1. monoclinic Li3LuBr6 (C2/c, #15): r2SCAN+rVV10 ΔE(VB1–VB2) 0.00 eV
2. orthorhombic NaCuHfSeS2 (Cmcm, #63): r2SCAN ΔE(VB1–VB2) 0.27 eV
3. monoclinic BaBiMgF7 (P21/c, #14): r2SCAN ΔE(VB1–VB2) 0.00 eV
4. La2AgP2O (C2/m): r2SCAN ΔE(VB1–VB2) 0.30 eV
5. tetragonal CdIn2Po4 (I-4, #82): r2SCAN+rVV10 ΔE(VB1–VB2) 0.00 eV
6. trigonal CaTiWO6 (P-31c, #163): r2SCAN ΔE(VB1–VB2) 0.02 eV
7. Ba2ICl3 (P-4m2): r2SCAN+rVV10 ΔE(VB1–VB2) 0.00 eV
8. orthorhombic PtSnS (Pca21, #29): r2SCAN ΔE(VB1–VB2) 0.16 eV
9. Sr2HIO6 (P1): r2SCAN ΔE(VB1–VB2) 0.13 eV
10. Tl2ZnSnF6 (R-3): r2SCAN ΔE(VB1–VB2) 1.79 eV
11. orthorhombic Ho3InS6 (Pnnm, #58): r2SCAN ΔE(VB1–VB2) 0.00 eV
12. triclinic C13H22O5 (P-1, #2): r2SCAN+rVV10 ΔE(VB1–VB2) 0.19 eV
13. RbAs (P212121): r2SCAN+rVV10 ΔE(VB1–VB2) 0.00 eV
14. monoclinic Hf3O3N2 (Cm, #8): r2SCAN ΔE(VB1–VB2) 0.20 eV
15. Ca2InAlO5 (Cmc21): r2SCAN ΔE(VB1–VB2) 0.07 eV
16. tetragonal Ba4CaZr5O15 (I-42m, #121): r2SCAN ΔE(VB1–VB2) 0.00 eV
17. K2TiO2S (C2/c): r2SCAN ΔE(VB1–VB2) 0.28 eV
18. Ba2CaSi2O6 (R-3m): r2SCAN ΔE(VB1–VB2) 1.32 eV
19. ReIn2H5 (I4mm): r2SCAN+rVV10 ΔE(VB1–VB2) 0.80 eV
20. monoclinic SnO2Se2Cl8 (C2/c, #15): r2SCAN+rVV10 ΔE(VB1–VB2) 0.00 eV
21. triclinic C16H18ClN3O2 (P-1, #2): r2SCAN+rVV10 ΔE(VB1–VB2) 0.26 eV
22. YIrH6 (R-3m): r2SCAN ΔE(VB1–VB2) 0.00 eV
23. orthorhombic Sr3AlAs3 (Pnma, #62): r2SCAN+rVV10 ΔE(VB1–VB2) 0.03 eV
24. rhombohedral Li3Mg5PbSb3 (R3m, #160): r2SCAN+rVV10 ΔE(VB1–VB2) 0.00 eV
25. trigonal CsKThBr6 (P-31c, #163): r2SCAN+rVV10 ΔE(VB1–VB2) 0.00 eV
26. C11H10O3 (P21): r2SCAN+rVV10 ΔE(VB1–VB2) 0.21 eV
27. monoclinic BiCo2GaS6 (P21/m, #11): r2SCAN ΔE(VB1–VB2) 0.19 eV
28. monoclinic TlYGeS4 (P21/m, #11): r2SCAN+rVV10 ΔE(VB1–VB2) 0.02 eV
29. tetragonal MgHgS2 (P-4m2, #115): r2SCAN ΔE(VB1–VB2) 0.00 eV
30. orthorhombic CsTl3Br4 (Cmmm, #65): r2SCAN+rVV10 ΔE(VB1–VB2) 0.33 eV
31. rhombohedral K2BaPb3O8 (R3m, #160): r2SCAN ΔE(VB1–VB2) 0.00 eV
32. hexagonal lead(II) sulfide (P63mc, #186): r2SCAN+rVV10 ΔE(VB1–VB2) 1.67 eV